Task: estimate the r2SCAN result for the (001) surface of LiMgPd (P4mm).
Answer: surface energy σ 0.40 J m-2

Q: What does r²SCAN+rVV10 give for the (111) surface plane of B20 RuGe (remark: may be polar)?
A: The surface energy σ is 2.28 J m-2.

Q: What does r2SCAN give for the (001) surface of BaScPd2 (P4/nmm)?
A: The surface energy σ is 0.24 J m-2.

Task: estimate the PBE result for the (010) surface plane of intermetallic Ba₂Rh (Cmcm).
Answer: surface energy σ 0.25 J m-2

Q: What does r2SCAN give for the (101̄7) surface plane of O3-NaCoO₂ (R3̄m) (non-spin-polarized)?
A: The surface energy σ is 1.32 J m-2.

Q: What does r2SCAN give for the (110) surface plane of Heusler Ni₂HfGa (non-spin-polarized)?
A: The surface energy σ is 1.79 J m-2.

Q: What does r²SCAN+rVV10 give for the (20-1) surface of Tl3AlF6 (C2/m)?
A: The surface energy σ is 0.36 J m-2.

Q: What does r²SCAN+rVV10 give for the (10-1) surface of LiTlCl4 (P21/c)?
A: The surface energy σ is 0.25 J m-2.

Task: estimate the r²SCAN+rVV10 result for the (101̄0) surface plane of YIr₃B₂ (yttrium iridium boride) (P6/mmm).
Answer: surface energy σ 2.66 J m-2

Q: What does r²SCAN+rVV10 give for the (101̄2) surface plane of intermetallic RaAuBi (P6₃/mmc)?
A: The surface energy σ is 0.63 J m-2.

Q: What does r²SCAN+rVV10 give for the (210) surface plane of antiperovskite La₃PbC?
A: The surface energy σ is 1.08 J m-2.

Task: estimate the r2SCAN result for the (100) surface of MgO2 (Pa-3).
Answer: surface energy σ 1.04 J m-2

Q: What does r2SCAN give for the (100) surface plane of zircon-type HfSiO₄?
A: The surface energy σ is 1.16 J m-2.

Q: What does r2SCAN give for the (0001) surface of Ni2ZrAl (P63/mmc) (no spin)?
A: The surface energy σ is 1.91 J m-2.

Q: What does r²SCAN+rVV10 give for the (101̄1) surface plane of H1 La1 Se1 (P6₃/mmc)?
A: The surface energy σ is 1.05 J m-2.

Q: What does r²SCAN+rVV10 give for the (0001) surface plane of Na₂Ce₂RhAs₃ (sodium cerium rhodium arsenide) (P6₃/mmc)?
A: The surface energy σ is 0.30 J m-2.

Task: estimate the r2SCAN result for the (111) surface plane of LaOs₂RhB₂ (lanthanum osmium rhodium boride) (Cmmm).
Answer: surface energy σ 2.06 J m-2

Q: What does PBE give for the (110) surface plane of CsCl-type ScZn?
A: The surface energy σ is 1.29 J m-2.

Task: estimate the r²SCAN+rVV10 result for the (001) surface plane of intermetallic KLu₄Au₅ (P4/mmm) (alternate slab termination).
Answer: surface energy σ 0.82 J m-2

Q: What does r2SCAN give for the (011̄8) surface plane of intermetallic Ni₃GaBi₂ (R3̄m) (non-spin-polarized)?
A: The surface energy σ is 0.73 J m-2.

Task: estimate the r2SCAN result for the (001) surface of K2Zr11NbTe8 (Cmmm) (another cut).
Answer: surface energy σ 0.29 J m-2

Q: What does r2SCAN give for the (202̄1) surface plane of B2 Mo1 P4 (P6₃mc) (remark: may be polar)?
A: The surface energy σ is 2.12 J m-2.

Q: What does r2SCAN give for the (202̄1) surface plane of intermetallic Ac₃Mg₃Ni₂Zn (P6̄2m) (non-spin-polarized)?
A: The surface energy σ is 0.87 J m-2.

Q: What does r2SCAN give for the (001) surface plane of CsCaRh₄Ge₄ (cesium calcium rhodium germanide) (P4/mmm)?
A: The surface energy σ is 0.33 J m-2.

Task: estimate the r²SCAN+rVV10 result for the (001) surface plane of scotlandite (PbSO₃).
Answer: surface energy σ 0.43 J m-2

Q: What does r²SCAN+rVV10 give for the (112) surface plane of tetragonal KN₃?
A: The surface energy σ is 0.30 J m-2.

Task: estimate the r2SCAN result for the (001) surface plane of As1 La2 Ru1 Si1 (P4/nmm).
Answer: surface energy σ 0.51 J m-2

Task: estimate the r²SCAN+rVV10 result for the (001) surface plane of ScIrAs (scandium iridium arsenide) (P4/nmm).
Answer: surface energy σ 0.95 J m-2

Task: estimate the r²SCAN+rVV10 result for the (101) surface of PbGeS2 (P-1).
Answer: surface energy σ 0.35 J m-2

Q: What does r2SCAN give for the (110) surface of Co2TaSn (Fm-3m)?
A: The surface energy σ is 1.63 J m-2.

Q: What does r2SCAN give for the (0001) surface plane of alpha-Na₂MgPb?
A: The surface energy σ is 0.24 J m-2.

Task: estimate the r²SCAN+rVV10 result for the (111) surface plane of TiNiAs (titanium nickel arsenide) (F4̄3m) (non-spin-polarized).
Answer: surface energy σ 1.52 J m-2